Computed values

formula & space group & case & theory & remark & result \\
\hline
InHf4Te8 & R-3m, No. 166 & neutral Hf vacancy (V(Hf)) (site 1 of 2), vs. pure elements, 26 atoms/cell & HSE06 & doubtful: it includes the strain energy of another functional's geometry & formation energy E_f 2.5 eV \\
Bi2SSe2 & R3m, No. 160 & 2D form, layer number N = 1 & r2SCAN+rVV10 & - & electron effective mass 0.13 m0 \\
Ni6Pt2Fe & C2/m, No. 12 & (100) face, slab thickness = 7.7 Å & HSE06 & - & net magnetization 1.0 μB/atom \\
CsO4Br & I4_1/amd, No. 141 & (001) face, slab thickness = 11.1 Å & HSE06 & - & γ_surf 0.1 J m⁻² \\
Co8Mn & I4/mmm, No. 139 & - & PET-OMat-S (machine-learned potential) & - & lowest optical phonon frequency at Γ (imaginary shown as negative) 146.8 1/cm \\
Sc3AsTe & P2_1/m, No. 11 & - & LDA & doubtful: it includes the strain energy of another functional's geometry & formation enthalpy -1.1 eV per atom \\
TlLaSeTe & R3m, No. 160 & (11-20) face, slab thickness = 6.7 Å & PET-MAD-S 1.6 (machine-learned potential) & - & γ_surf 0.6 J m⁻² \\
orthorhombic perovskite OsNaO3 & - & (100) face, slab thickness = 10.7 Å & r2SCAN & - & density of states within about 0.4 eV of the Fermi energy 0.377 states/eV per atom \\
In3NAsSb & Cm, No. 8 & - & AM05 & - & density of states within about 0.4 eV of the Fermi energy 0.191 states/eV per atom \\
A15 AuNb3 & - & Nb-site Pt (Pt(Nb)), sublattice concentration 1/24 & PET-MAD-S 1.6 (machine-learned potential) & - & substitution energy E_sub -0.8 eV \\
FeLiCs2Cl6 & - & (110)-cut slab, with a thickness of about 14 Å & HSE06 & not the ground state & CBM depth below vacuum 5.0 eV \\
AsS2 & - & neutral S vacancy (V(S)) (next to 1 S) in a sheet, 30-atom supercell & PBEsol & - & CBM depth below vacuum 3.9 eV \\
Zn2CdSe3 & I-4m2, No. 119 & neutral Se vacancy (V(Se)) (next to 2 Cd and 2 Zn), vs. pure elements, 30 atoms/cell & r2SCAN & - & formation energy E_f 2.9 eV \\
Al2Ga4P5As & P3m1, No. 156 & neutral Ga vacancy (V(Ga)) (site 2 of 4), vs. pure elements, 36 atoms/cell & r2SCAN & - & formation energy E_f 4.8 eV \\
PbSnTa6 & F4_132, No. 210 & - & HSE06 & doubtful: it includes the strain energy of another functional's geometry & formation enthalpy 0.0 eV per atom \\
GaNi2Zr2Sb & I-42d, No. 122 & - & SevenNet-l3i5 (machine-learned potential) & - & volume 19 Å³/atom \\
Zn3Hg2CdTe6 & Pm, No. 6 & neutral Cd on the Hg site (Cd(Hg)) (site 1 of 2), 24-atom supercell & PBEsol & - & calculated widest gap in the density of states around EF 0.396 eV; calculated ε(lowest unoccupied) − ε(highest occupied) 0.396 eV \\
gallium tantalate & Pnc2, No. 30 & neutral O interstitial (O(i)), vs. pure elements, 24 atoms/cell & optB88-vdW & doubtful: it includes the strain energy of another functional's geometry & formation energy E_f 1.8 eV \\
AuPd5As & P4/mmm, No. 123 & Pd-site Zn (Zn(Pd)) (11-fold site), sublattice concentration 1/20 & PBEsol & - & density of states within about 0.4 eV of the Fermi energy 0.492 states/eV per atom \\
Sn2Al3RhLa3 & P-62m, No. 189 & (10-10) face, slab thickness = 12.9 Å & PBEsol & - & calculated electronic band gap 0.0 eV \\
Al4Co8ScZr3 & Pm-3m, No. 221 & - & HSE06 & - & net magnetization 0.6 μB/atom \\
barium tellurate & P2_1/c, No. 14 & (001) face, slab thickness = 6.8 Å & MGGAC & - & calculated electronic band gap 3.7 eV \\
CaRuO3 & Pnma & (001) surface, 7.9 Å film & r2SCAN+rVV10 & doubtful: it includes the strain energy of another functional's geometry & γ_surf 1.6 J m⁻² \\
W4TaSi10 & I4/mmm, No. 139 & W-site Re (Re(W)) (site 1 of 2), 12.5% Re substitution & PBEsol & - & density of states within about 0.4 eV of the Fermi energy 0.178 states/eV per atom \\
monoclinic gallium sesquisulfide & - & Ga-site Rh (Rh(Ga)) (site 2 of 2), sublattice concentration 1/12 & r2SCAN+D3(BJ)-ATM & - & net spin magnetization integrated over the cell 2 Bohr magnetons; maximum site-projected spin moment 0.980 Bohr magnetons \\
PuCu2Si2 & I4/mmm & - & LDA & not the ground state & density of states within about 0.2 eV of the Fermi energy 1.772 states/eV per atom; DOS spin polarization near EF 84.74 %; maximum site-projected spin moment 4.726 Bohr magnetons \\
Ni7W & P-6m2, No. 187 & neutral Ni vacancy (V(Ni)) (site 1 of 3), 24-atom supercell & PBEsol & doubtful: the average over energy may be far from the value at the Fermi level itself, and can even change the other way & density of states within about 0.4 eV of the Fermi energy 1.235 states/eV per atom \\
TiHfS2Se2 & C2/m, No. 12 & 2D form, layer number N = 1 & r2SCAN+D3(BJ) & - & calculated electronic band gap 0.3 eV \\
InK3Br4 & I4/mmm, No. 139 & (100) face, slab thickness = 16.3 Å & r2SCAN & - & calculated electronic band gap 2.8 eV \\
La5Ga2 & C2/c & (001) surface, 13.0 Å film & HSE06 & - & density of states within about 0.2 eV of the Fermi energy 0.925 states/eV per atom \\
SnHfSSe3 & Pm, No. 6 & 2D form, 3 monolayers & rVV10 & - & work function Φ 6.1 eV \\
HgRh2IrLa2 & C2/m, No. 12 & - & r2SCAN & - & volumetric mass density 12.05 g cm⁻³; nearest-neighbor distance averaged over all atoms 2.861 Å; unit cell dimension a 9.258 Å; unit-cell edge length b 5.666 Å; c-axis length 5.466 Å; conventional-cell β 122.6 degrees \\